Within vdW-DF-C09, La3YAl8 (P3m1) is found to have an electronic density of states near the Fermi level (within about 0.4 eV) of 0.614 states/eV per atom. Within r²SCAN+D3(BJ), AuAl (P4/nmm, #129) is found to have an electronic density of states near the Fermi level (within about 0.4 eV) of 0.262 states/eV per atom. Sr2IrPtN2 (Pmmm, #47) was studied in optB86b-vdW, where its electronic density of states near the Fermi level (within about 0.4 eV) equals 0.306 states/eV per atom. Within hybrid DFT (HSE06), Zn2Y6Ga3Si (I4mm) (on the lattice of Mg2Y6Ga3Si) is found to have an electronic density of states near the Fermi level (within about 0.4 eV) of 0.439 states/eV per atom. Within HSE06+D3(BJ), Nb3SnS8 (P-3m1, #164) is found to have an electronic density of states near the Fermi level (within about 0.4 eV) of 0.385 states/eV per atom, a modulus of rigidity (Hill average) of 35.99 GPa, a Young's modulus E in the Hill approximation of 84.00 GPa, an elastic modulus C11 of 130.8 GPa, an elastic modulus C12 of 1.71 GPa and an elastic modulus C13 of 17.27 GPa. Within hybrid DFT (HSE06), Sc2Au3Ag (P4mm) is found to have an electronic density of states near the Fermi level (within about 0.4 eV) of 0.279 states/eV per atom. Zr3PdPt2Zn3In3 (Imm2, #44) (at 20 GPa) was studied in optB88-vdW, where its electronic density of states near the Fermi level (within about 0.4 eV) equals 0.338 states/eV per atom. FeCo2In2Ga2 (Fmmm, #69) was studied in PBEsol+SOC (remark: doubtful: the run may have ended in a false, metastable or unconverged electronic or spin state), where its electronic density of states near the Fermi level (within about 0.4 eV) equals 0.838 states/eV per atom, its largest on-site spin moment equals 1.214 μB and its maximum on-site orbital magnetic moment (absolute value) equals 0.025 μB. Within OFR2, La5YAu4Zn2 (I4mm, #107) is found to have an electronic density of states near the Fermi level (within about 0.4 eV) of 0.878 states/eV per atom. Ti4S2Se5Te (P3m1) was studied in hybrid DFT (HSE06), where its electronic density of states near the Fermi level (within about 0.4 eV) equals 0.229 states/eV per atom. HfPt2Ni (P4/mmm, #123) was studied in DFT (r2SCAN), where its electronic density of states near the Fermi level (within about 0.4 eV) equals 0.242 states/eV per atom. Nb4VCrC2N4 (Cm) was studied in DFT (PBEsol), where its electronic density of states near the Fermi level (within about 0.4 eV) equals 0.387 states/eV per atom, its modulus of rigidity (Hill average) equals 192.4 GPa, its Young's modulus E in the Hill approximation equals 481.3 GPa, its maximum phonon frequency at Γ (simulation cell) equals 694.7 cm-1, its enthalpy of mixing ΔH_mix from the Amm2 end members Nb2VCN2 and Nb2CrCN2 equals -7.740 meV per atom and its Voigt-Reuss-Hill Poisson ratio ν_VRH equals 0.251. Ta2W2Cu (I4/mmm, #139) was studied in SOGGA11, where its electronic density of states near the Fermi level (within about 0.4 eV) equals 0.723 states/eV per atom. Within DFT (PBEsol), Zr2CN (P4mm, #99) is found to have an electronic density of states near the Fermi level (within about 0.4 eV) of 0.256 states/eV per atom. Within DFT (PBEsol), Mo5WCo2 (P-4m2) is found to have an electronic density of states near the Fermi level (within about 0.4 eV) of 1.123 states/eV per atom, a spin polarisation of the electronic states near the Fermi level of -14.88 %, a modulus of rigidity (Hill average) of 124.3 GPa, a Young's modulus E in the Hill approximation of 324.2 GPa, a maximum phonon frequency at Γ (simulation cell) of 311.2 cm-1 and a largest on-site spin moment of 0.953 μB. Within r²SCAN+SOC, Ti8LiPtCu2 (C2/m) is found to have an electronic density of states near the Fermi level (within about 0.4 eV) of 0.716 states/eV per atom and an enthalpy of mixing ΔH_mix from the Cmmm end members Ti4LiCu and Ti4PtCu of 1.287 meV per atom. Nb2CuRh (C2/m, #12) was studied in vdW-DF3-opt2, where its electronic density of states near the Fermi level (within about 0.4 eV) equals 0.781 states/eV per atom and its enthalpy of mixing ΔH_mix from the P2/m end members NbRh and NbCu equals -24.71 meV per atom. Within hybrid DFT (HSE06), SrMnRhAs2 (F222) (remark: doubtful: it relaxed to a cell whose proportions differ from the given one's by over 8%) is found to have an electronic density of states near the Fermi level (within about 0.4 eV) of 0.287 states/eV per atom and a largest on-site spin moment of 4.111 μB. TiCoS2 (P-31m, #162) was studied in DFT (r2SCAN), where its electronic density of states near the Fermi level (within about 0.4 eV) equals 0.426 states/eV per atom, its spin polarisation of the electronic states near the Fermi level equals 83.28 %, its maximum phonon frequency at Γ (simulation cell) equals 350.3 cm-1 and its largest on-site spin moment equals 1.938 μB. Within DFT-LDA, NbCo2Al3 (P4/mmm) is found to have an electronic density of states near the Fermi level (within about 0.4 eV) of 0.528 states/eV per atom. Sn7Ge4Si (P3m1) (+0.8% biaxial strain in the (0001) plane) was studied in v2-sregTM, where its electronic density of states near the Fermi level (within about 0.4 eV) equals 0.106 states/eV per atom. Within r²SCAN+SOC, Ti2WC2Si (P3m1) is found to have an electronic density of states near the Fermi level (within about 0.4 eV) of 0.378 states/eV per atom. La4Pt3O8 (I4/mmm, #139) (at the lattice parameters of La4Ni3O8) was studied in DFT (r2SCAN), where its electronic density of states near the Fermi level (within about 0.4 eV) equals 0.204 states/eV per atom. Within DFT-LDA, Hf2CrN (P-3m1) is found to have an electronic density of states near the Fermi level (within about 0.4 eV) of 0.742 states/eV per atom and a largest on-site spin moment of 1.753 μB.